Calculated properties

## reaction AlH3(N(CH3)3)* → AlH3* + N(CH3)3* on Al/Ni-terminated NiAl(110) precovered with 3.0 Me-amd per nm², 1.64 nm² cell, Me-amd: N,N'-dimethylacetamidinate
RPBE//rev-vdW-DF2 results
remark: getting through the layer probably has a higher barrier; the reactant is unbound in this method, so this means little
barrier height from the adsorbed reactant to the transition state: 2.67 eV

## reaction CH3* → CH2* + H* on Si-terminated tetragonal MoSi2(112) precovered with 6.5 CH3 per nm², simulation cell of 1.24 nm² in the surface plane
optB88-vdW//rev-vdW-DF2 results
remark: the same calculation in rev-vdW-DF2 missed its lab check on clean surfaces' barriers; the surface itself rearranges; the layer rearranges into a higher form than its reference, and a lower one may exist; the layer has a lower arrangement that the search missed; may include a further rebuilding of the surface
barrier height from the adsorbed reactant to the transition state: 0.56 eV

## reaction Al(CH3CH(CH2)CH3)2Cl* → Al(CH3CH(CH2)CH3)Cl* + CH3CH(CH2)CH3* on Al/Cu-terminated θ-CuAl2(101)
optB88-vdW//rev-vdW-DF2 results
remark: the same calculation in rev-vdW-DF2 missed its lab check
barrier height from the adsorbed reactant to the transition state: 0.41 eV
transition-state energy referenced to the vapour-phase reactant: -1.25 eV

## surface reaction cyclo[C(CH₂CH₃)(SiCl)CHCHCHCH](ads) → EtCp(ads) + SiCl(ads) on CoSi₂(110) with mixed Co/Si termination
optB88-vdW//rev-vdW-DF2 results
remark: the same calculation in rev-vdW-DF2 missed its lab check
barrier height from the adsorbed reactant to the transition state: 0.86 eV

## elementary step *Al(CH₃CH(CH₂)CH₃)Cl₂ → *Al(CH₃CH(CH₂)CH₃)Cl + *Cl on RuAl(110) (Al/Ru-terminated)
optB88-vdW//rev-vdW-DF2 results
remark: the same calculation in rev-vdW-DF2 missed its lab check
barrier height from the adsorbed reactant to the transition state: 0.24 eV
transition-state energy referenced to the vapour-phase reactant: -2.34 eV

## the reaction Rh(cyclo[CH2CH2CHCHCH2CHCHCH])(Cp)* → Rh(Cp)* + cyclo[CH2CH2CHCHCH2CHCHCH]* on Rh(100)
r2SCAN+rVV10//rev-vdW-DF2 results
remark: the same calculation in rev-vdW-DF2 missed its lab check; an adsorbate's ring lies on the surface, and has nearly left its metal; close to its periodic image, so may depend on the cell's size; DFT didn't follow the whole path; an earlier saddle may be higher
barrier height from the adsorbed reactant to the transition state: 0.48 eV

## reaction CH4* → CH3* + H* on Si-terminated IrSi(011) (axes b < a < c) precovered with 8.9 CH3 per nm², simulation cell of 1.57 nm² in the surface plane
rev-vdW-DF2 results
remark: this method missed its lab check on clean surfaces' barriers; the layer rearranges into a lower form than its reference; the layer has a lower arrangement that the search missed; counts from the reactant's rearranged layer; the top may be too high, as its layer is in a higher form than the reactant's
barrier height from the adsorbed reactant to the transition state: 1.90 eV

## reaction (Cp)* → cyclo[CCHCHCHCH]* + H* on Si/Ti-terminated C54-TiSi2(131) (axes a < b < c)
r2SCAN+rVV10//rev-vdW-DF2 results
remark: the same calculation in rev-vdW-DF2 missed its lab check
barrier height from the adsorbed reactant to the transition state: 1.53 eV

## reaction Ni(CH2CHCH2)(Cp)* → Ni(CH2CHCH2)* + (Cp)* on Ni-terminated δ-Ni2Si(100) (axes b < a < c) precovered with 1.9 CH2CHCH2 per nm², simulation cell of 1.05 nm² in the surface plane
optB88-vdW//rev-vdW-DF2 results
remark: the same calculation in rev-vdW-DF2 missed its lab check on clean surfaces' barriers; the layer rearranges into a higher form than its reference, and a lower one may exist; an adsorbate's ring lies on the surface, and has nearly left its metal
barrier height from the adsorbed reactant to the transition state: 0.18 eV

## CoCl₂(ads) → CoCl(ads) + Cl(ads) over Cl-precovered (6.6 per nm²) Al/Co-terminated CoAl(110), simulation cell of 0.91 nm² in the surface plane
r2SCAN+rVV10//rev-vdW-DF2 results
remark: the same calculation in rev-vdW-DF2 missed its lab check on clean surfaces' barriers; the energy of spin polarization is rev-vdW-DF2's; the saddle has no imaginary mode on a rigid slab; the slab's lower magnetic state isn't used; may be off by tenths of an eV, from the treatment of spin
barrier height from the adsorbed reactant to the transition state: 0.67 eV
activation barrier for the back reaction starting from separately adsorbed products: 0.28 eV

## reaction MoCp(CO)2(NO)* → Mo(cyclo[CCHCHCHCH])(CO)2(NO)* + H* on Mo(111)
r2SCAN+rVV10//rev-vdW-DF2 results
remark: the same calculation in rev-vdW-DF2 missed its lab check; an adsorbate's ring lies on the surface, and has nearly left its metal; the barrier may be too low, as DFT didn't follow the whole path; it probably has a faster way to split
barrier height from the adsorbed reactant to the transition state: 1.12 eV

## dissociation of adsorbed CH₂OH into adsorbed CHOH and H on the Hf/N-terminated HfN(100) surface
rev-vdW-DF2 results
remark: this method missed its lab check
barrier height from the adsorbed reactant to the transition state: 1.60 eV

## AlBrI₃* → AlI₃* + Br* step on Al-terminated D0₂₃-ZrAl₃(110)
optB88-vdW//rev-vdW-DF2 results
remark: the same calculation in rev-vdW-DF2 missed its lab check; only an estimate, as no saddle converged; further bonds break past the saddle
barrier height from the adsorbed reactant to the transition state: 0.61 eV

## the reaction CH3CH(CH3)OH* → CH3CH(CH2)OH* + H* on Ru(0001) precovered with 5.9 Cl per nm², 1.02 nm² cell
optB88-vdW//rev-vdW-DF2 results
remark: the same calculation in rev-vdW-DF2 missed its lab check on clean surfaces' barriers
barrier height from the adsorbed reactant to the transition state: 0.86 eV
change in transition-state energy from the clean surface, with both energies relative to the gas: -0.04 eV

## reaction Mo((CH3)3CN)(N(CH3)2)2* → Mo((CH3)3CN)(N(CH3)2)* + N(CH3)2* on Si-terminated Mo5Si3(110)
RPBE//rev-vdW-DF2 results
remark: the barrier may be too low, as DFT didn't follow the whole path; the top lies below the separated reactants or products
barrier height from the adsorbed reactant to the transition state: -0.08 eV

## reaction TaH3(NH3)Cp2* → TaH2(NH3)Cp2* + H* on N-terminated ε-TaN(10-11)
rev-vdW-DF2 results
remark: this method missed its lab check; an adsorbate's ring lies on the surface, and has nearly left its metal; a lower path, on which other bonds change too, may exist
barrier height from the adsorbed reactant to the transition state: 0.42 eV